DFT results

| Compound | Case | Method | Remark | Result |
|---|---|---|---|---|
| pristine TiN (100) facet | surface Ti atom (bonded to 5 N, and to C of the adsorbate; 0.1 Å above the adsorbate-free surface's top heavy atom) beside intact adsorbed pyridine, 0.86 nm⁻² coverage | r2SCAN+rVV10 | - | smallest bonded Ti–N distance 2.10 Å; Ti-N bond length (max) 2.20 Å; Ti–C bond length to the adsorbate 2.26 Å |
| OH-terminated amorphous InGaZnO4 (6.9 OH nm⁻²) | Ti atom (bonded to 4 N, and to O of the surface) of intact adsorbed Ti(NMe2)4, 0.86 nm⁻² coverage | r2SCAN+rVV10 | one small patch, and a learned potential made the glass; the surface is metastable, as it has a lower form | smallest bonded Ti–N distance 1.89 Å; Ti-N bond length (max) 2.17 Å; interatomic distance of the Ti-O bond (adsorbate to substrate) 2.07 Å; z coordinate relative to the highest non-hydrogen atom of the slab without adsorbate 1.0 Å |
| clean W(110) | Ti atom (in C6H18N3Ti; bonded to 3 N, and to 2 W of the surface) of the adsorbed product of the step Ti(NMe2)4 → Ti(NMe2)3* + NMe2*, 0.88 nm⁻² coverage | r2SCAN+rVV10 | the product may have lower forms | smallest bonded Ti–N distance 1.92 Å; Ti-N bond length (max) 2.13 Å; minimum adsorbate–substrate bond length d(Ti–W) 2.55 Å; longest Ti–W bond length to the surface 3.26 Å; z coordinate relative to the highest non-hydrogen atom of the slab without adsorbate 2.3 Å |